At the HSE06 (relaxed in HSE06) level, fluorine incorporated in place of oxygen in an amorphous In-Ga-O network (In-to-Ga ratio of 1 to 2) (at an O site originally bonded to Ga at 1.88 Å, Ga at 1.94 Å, Ga at 2.03 Å, Ga at 2.07 Å) (remark: a learned potential made the glass; not checked against measurements; one site in one model) shows a Fermi level, counted upwards from the conduction band minimum, at which the ion takes two electrons and parts into a neutral O vacancy and a distant ion (charge +1) of 0.33 eV. At the HISS level, F_O in amorphous In-Ga-Zn-O (In:Ga:Zn = 2:1:3) (at an O site originally bonded to Zn at 1.85 Å, Zn at 2.10 Å, In at 2.15 Å) (remark: a learned potential made the glass; not checked against measurements; one site in one model) shows a Fermi level, counted upwards from the conduction band minimum, at which the ion takes two electrons and parts into a neutral O vacancy and a distant ion (charge +1) of 0.52 eV. According to HSE06 (relaxed in HSE06), F_O in amorphous In-Ga-Zn-O (In:Ga:Zn = 1:3:2) (at an O site originally bonded to Ga at 1.84 Å, Zn at 1.88 Å, In at 2.22 Å) (remark: a learned potential made the glass; not checked against measurements; one site in one model) has a Fermi level, counted upwards from the conduction band minimum, at which the ion takes two electrons and parts into a neutral O vacancy and a distant ion (charge +1) of 0.22 eV.